Computed values

- D019 MoCo3 [P63/mmc], -2% uniaxial strain along [1-100]: SevenNet-0 (machine-learned potential) strain energy per atom 3.144 meV per atom, uniaxial tensile stress (negative in compression) -4.324 GPa
- MnIrPt6 [I4/mmm], (001) plane strained biaxially by +1.2%: r2SCAN atomic volume 15.1 Å^3/atom